1. CoCuRh₄O₈ (space group F4̄3m, no. 216): RPBE (remark: doubtful) average DOS within approximately ±0.4 eV of the Fermi level 0.403 states/eV per atom, spin polarization ratio near the Fermi energy -18.60 %
2. WTa₃STe₇ (space group Pm, no. 6): r2SCAN+rVV10 average DOS within approximately ±0.4 eV of the Fermi level 0.502 states/eV per atom
3. CrTiCN (space group Cm): revPBE average DOS within approximately ±0.4 eV of the Fermi level 0.328 states/eV per atom, maximum local spin moment 1.782 μB
4. Sn₇Si₅ (space group P3m1, no. 156): LDA average DOS within approximately ±0.4 eV of the Fermi level 0.198 states/eV per atom